Simulation summary

Hg5SeS4 (P3m1) / r2SCAN+rVV10 / bulk modulus K 59 GPa
monoclinic samarium actinium beryllium oxide (SmAcBe2O5) (C2, #5) / r2SCAN / electronic contribution to the dielectric constant 4.15 / minimum optical phonon frequency at q = 0 22 cm⁻¹ / highest Γ-point phonon frequency including LO–TO splitting 974 cm⁻¹ / average frequency ω_avg of the polar lattice vibrations 23 cm⁻¹
NiAs-type FeN(11-21) slab (P63/mmc, #194) / r2SCAN (remark: perhaps lowered by a distortion) / E_surf 1.63 J m-2
cubic WMoTc2 intermetallic (Fm-3m, #225), (331) surface plane / r2SCAN / work function φ 4.45 eV
rhombohedral MgGeB2O6 (R-3, #148), temperature: 300 / Boltzmann equation in PET-MAD, on a structure that the potential relaxed and DFT didn't / fractional contribution of the wave-like channel to κ_ph at T = 300 K from the BTE using a machine-learning potential (MLP) 1.99 % / MLIP-BTE ratio of four-phonon to total scattering for heat-conducting modes at T = 300 K 3.3 % / phonon mean-free-path at a normalised accumulated thermal conductivity of 0.5 at 300 K (Peierls–Boltzmann equation, ML interatomic potential) 33.0 nm / aa component of the lattice thermal conductivity tensor at 300 K (phonon Boltzmann equation, ML interatomic potential) 19.23 W/m·K / κ_ph,b (300 K, MLIP + BTE) 19.23 W/m·K / κ_L along c at 300 K (MLIP-BTE) 11.72 W/m·K
BaCeN2 (R-3m) / r2SCAN / atomic volume 18.7 A^3/atom
hexagonal tungsten osmium boride (WOsB2) (P-6m2, #187) / r2SCAN, harmonic / r2SCAN frequency of the lowest optical mode at Γ (negative values denote imaginary frequencies) 168 cm⁻¹ / ω_max(Γ) (r2SCAN, no LO-TO splitting) 760 cm⁻¹ / minimum r2SCAN phonon frequency at cell-doubling zone-boundary points (negative if imaginary) 110 cm⁻¹ / phonon ω_min (r2SCAN, negative if imaginary, else 0) 0 cm⁻¹ / maximum phonon frequency (r2SCAN) 760 cm⁻¹ / r²SCAN mean phonon frequency 387 cm⁻¹
tetragonal CaBeBCN (P4/mbm, #127), start: r²SCAN / G0W0 from r2SCAN / smallest direct energy gap from single-shot GW with r²SCAN orbitals and eigenvalues 1.91 eV / offset of the smallest direct gap above the band gap in G0W0 starting from r2SCAN 0.06 eV
tetragonal chromium manganese arsenide (Cr2Mn3As3) (I4/mmm, #139), double counting: fixed, bands: r2scan, kelvin: 600 / r2SCAN+DMFT at 600 K with a fixed double counting / relative change in resistivity for a tenfold reduction in the assumed scattering rate 2 % / paramagnetic PF (DMFT, 600 K) 0.5 μW/(cm K²) / κ_el (DMFT, PM phase, T = 600 K) 6.0 W/m·K
trigonal Ni2Cr2Ge2O9 (P-3c1, #165) / r2SCAN+U (remark: the magnetic order is undecided) / highest magnetic moment on any atom 2.42 Bohr magnetons / μ_0M_s 0.16 T / energy advantage of parallel spin alignment over the best alternative arrangement -39 meV per magnetic atom
BeCl2 (P213) / PBE0 / computed electronic band gap 6.58 eV
hexagonal LiGa2 intermetallic (P63/mmc, #194), compare: mixture / RPBE against the same mixture / E_RPBE(compound) − E_RPBE(competing-phase mixture) 0.0 meV per atom
Ge7Se (P2/m), (101) surface / r2SCAN / work function φ 4.90 eV
HgGa2SiAs4 (I-4), temperature: 300, grain: 50 / Boltzmann equation in PET-MAD, on a structure that the potential relaxed and DFT didn't / average lattice thermal conductivity at 300 K from the Boltzmann transport equation with a machine-learned potential 7.04 W/m·K / phonon thermal conductivity in the direction of highest conductivity at 300 K from Boltzmann transport calculations with an ML potential 7.68 W/m·K / MLIP-BTE phonon thermal conductivity at 300 K, minimised over all directions 5.75 W/m·K / ratio of maximum to minimum directional lattice thermal conductivity at 300 K from the Boltzmann transport equation with a machine learning interatomic potential 1.34 / MLIP-BTE average κ_lat at 300 K with no isotope scattering 7.10 W/m·K / mode-averaged relative phonon linewidth ⟨Γ/ω⟩ (MLFF + BTE, 300 K) 0.90 %
orthorhombic Rh6VO4(PO4)5 (Amm2, #38) / r2SCAN with spin-orbit coupling / CBM spin splitting (r2SCAN) 1 meV / CBM k-linear spin-splitting strength (r2SCAN+SOC) 0.04 eV Å / Rashba character of the spin texture around the conduction band minimum in r²SCAN 0.00 % / valley splitting at the valence band maximum (r2SCAN) 0.000 meV
rhombohedral BPH6(10-10) slab (R3, #146) / r2SCAN+rVV10 / E_surf 0.13 J m-2
trigonal barium magnesium antimonide (BaMg2Sb2) (P-3m1, #164) / r2SCAN / net magnetic moment μ 0.00 μB/atom
cubic Ag3Ge2Si3P6 (I-43m, #217), temperature: 300 / Boltzmann equation in PET-MAD, on a structure that the potential relaxed and DFT didn't / mode-averaged relative phonon linewidth ⟨Γ/ω⟩ (MLFF + BTE, 300 K) 10.20 %
tetragonal barium ruthenium germanide (BaRu2Ge2) (I4/mmm, #139), spin-orbit: if heavy / anisotropic Eliashberg theory in r2SCAN / superconducting transition temperature from anisotropic Eliashberg theory in r2SCAN, including any correction for spin-orbit coupling 0.0 K
orthorhombic LaNiAl2 intermetallic (Cmmm, #65) / PBEsol / enthalpy of formation -0.51 eV/atom
CsCl-type LiAg (Pm-3m, #221), spin-orbit: if heavy / r2SCAN / phonon-limited resistivity at 300 K along the most conductive direction (r2SCAN, with any spin-orbit correction) 7.66 μΩ cm / resistivity anisotropy ρ_max/ρ_min (r2SCAN, with any spin-orbit correction) 1.00 / phonon-limited resistivity at 77 K from the Ziman formula (r2SCAN, including any spin-orbit correction) 1.50 μΩ cm / phonon-limited TCR at 300 K (r2SCAN, including any SOC correction) 0.362 % per K / Drude scattering time τ at 300 K 10.7 fs / r2SCAN plasma frequency 7.74 eV
tetragonal SiC2 (P43212, #96) / r2SCANh / net magnetic moment μ 0.00 μB/atom
rhombohedral CuAlSiO4 (R3, #146) / r2SCAN+U / density ρ 3.61 g/cc / E_compound − E_competing phases 72 meV per atom
rhombohedral B21O24N5 (R32, #155) / HSE06 / enthalpy of formation -2.22 eV/atom
Na3CaAg8 (R3m) / r2SCAN / rigidity modulus 22 GPa / E-modulus 57 GPa
monoclinic AgAuSiSe3 (Cc, #9) / phonons at Γ and the response to a field (r2SCAN+rVV10) / static relative permittivity supplied to AMSET 10.1 / polar phonon effective energy ħω_eff 18 meV
HgPd2Se3 (P-3m1) / r2SCAN / enthalpy of formation -0.37 eV/atom
Bi2In2Ga3SnO11 (P3m1), (0001) surface / r2SCAN / E_surf 0.37 J m-2
cubic nickel oxide (Ni7O8) (Fm-3m, #225) / r2SCAN+U / atomic volume 9.5 A^3/atom
Cu2Ge3O8 (C2/m) / r2SCAN+U / computed electronic band gap 2.06 eV
rhombohedral mercury nickel manganese oxide (HgNiMn2O6) (R-3, #148) / r2SCAN+U (remark: the magnetic order is undecided) / net magnetic moment μ 0.40 μB/atom
CaMgSn2S4 (R3m) / r2SCAN+rVV10 / atomic volume 22.3 A^3/atom